First-principles data

InGaZnO$_4$ in the amorphous phase, Ga atom (bonded to 5 O and 1 H; to 5 O without the defect; 1.84 Å from the defect) at an O vacancy holding two H (charge 0; as two H on metals; the missing O was bonded to 1 In, 1 Ga and 1 Zn; nearest metals Ga at 1.8 Å, Zn at 2.2 Å, In at 2.3 Å, Zn at 2.8 Å and Ga at 3.6 Å) by LAK on r²SCAN geometries (remark: such values missed their lab check; a learned potential made the glass; includes a lasting rearrangement of the glass) -> ⁷¹Ga NMR quadrupolar coupling parameter C_Q -11.1 MHz